BrF2⁻ formation by electron attachment to gas-phase BrF3 with loss of a neutral fluorine atom by r²SCAN-D4//ωB97X-D3(BJ) (remark: not checked against measurements) → 0 K thermochemical limit for the reaction -1.98 eV
gas-phase dissociative electron attachment e⁻ + SnCl3(SMe) → SnCl2(SMe) + Cl⁻ by B2GP-PLYP-D3(BJ)//ωB97X-D3(BJ) (remark: not checked against measurements) → 0 K thermochemical limit for the reaction 0.00 eV
EI fragmentation of gaseous Ge(NH2) to Ge⁺ (Ge(NH2) + e⁻ → Ge⁺ + NH2 + 2e⁻) by CCSD(T)//ωB97X-D3(BJ) (remark: not checked against measurements) → 0 K thermochemical limit for the reaction 11.41 eV
the gas-phase ion-pair formation e⁻ + GaH(OiPr) → GaH⁻ + OiPr⁺ (rearranged) + e⁻ by CCSD(T)//ωB97X-D3(BJ) (remark: not checked against measurements) → 0 K thermochemical limit for the reaction 7.99 eV
the gas-phase ion-pair formation e⁻ + Fe(CO)3(PH3) → Fe(CO)2(PH3)⁻ + CO⁺ + e⁻ by B2GP-PLYP-D3(BJ)//ωB97X-D3(BJ) (remark: not checked against measurements; the double hybrid and the other functionals disagree; a ground state's spin is unsure; spin-contaminated; an electronic state is unsure) → 0 K thermochemical limit for the reaction 15.54 eV
the gas-phase dissociative electron attachment e⁻ + SiF2(OiPr) → SiF2 + OiPr⁻ by r²SCAN-D4//ωB97X-D3(BJ) (remark: not checked against measurements) → 0 K thermochemical limit for the reaction 1.40 eV
H-atom loss on electron ionization of gaseous AlH(SH) (products: Al(SH)⁺ + H + 2 e⁻) by B2GP-PLYP-D3(BJ)//ωB97X-D3(BJ) (remark: not checked against measurements) → 0 K thermochemical limit for the reaction 10.20 eV
Cl-atom loss on electron ionization of gaseous ReCl4 (products: ReCl3⁺ + Cl + 2 e⁻) by ωB97M-V//ωB97X-D3(BJ) (remark: not checked against measurements) → 0 K thermochemical limit for the reaction 11.53 eV
electron-induced dipolar dissociation (DD) of an isolated SeI molecule into Se⁺ and I⁻ by B2GP-PLYP-D3(BJ)//ωB97X-D3(BJ) (remark: not checked against measurements) → 0 K thermochemical limit for the reaction 8.65 eV
gas-phase dissociative ionization e⁻ + IrCp(CO)(PF3) → Ir(CO)(PF3) + Cp⁺ + 2 e⁻ by r²SCAN-D4//ωB97X-D3(BJ) (remark: not checked against measurements) → 0 K thermochemical limit for the reaction 12.47 eV
gas-phase dissociative ionization e⁻ + SnMe3Br → SnMe2Br⁺ + CH3 + 2 e⁻ by ωB97M-V//ωB97X-D3(BJ) (remark: not checked against measurements) → 0 K thermochemical limit for the reaction 9.84 eV
the gas-phase ion-pair formation e⁻ + C2H6 → C2H5⁺ + H⁻ + e⁻, parent molecule: ethane by ωB97M-V//ωB97X-D3(BJ) (remark: not checked against measurements) → 0 K thermochemical limit for the reaction 11.50 eV
gas-phase dissociative ionization e⁻ + In(vinyl) → In + C2H3⁺ + 2 e⁻ by PBE0-D3(BJ)//ωB97X-D3(BJ) (remark: not checked against measurements) → 0 K thermochemical limit for the reaction 11.19 eV
gas-phase dissociative electron attachment e⁻ + BMe2(AsH3) → BMe(AsH3) + CH3⁻ by ωB97M-V//ωB97X-D3(BJ) (remark: not checked against measurements; a ground state's spin is unsure; the neutral has a lower form) → 0 K thermochemical limit for the reaction 3.48 eV
gas-phase dissociative ionization e⁻ + Zn(nBu) → Zn + nBu⁺ (rearranged) + 2 e⁻ by B2GP-PLYP-D3(BJ)//ωB97X-D3(BJ) (remark: not checked against measurements) → 0 K thermochemical limit for the reaction 7.50 eV
gas-phase dissociative ionization e⁻ + SiCl3(NHMe) → SiCl3 + NHMe⁺ (rearranged) + 2 e⁻ by PBE0-D3(BJ)//ωB97X-D3(BJ) (remark: not checked against measurements) → 0 K thermochemical limit for the reaction 10.32 eV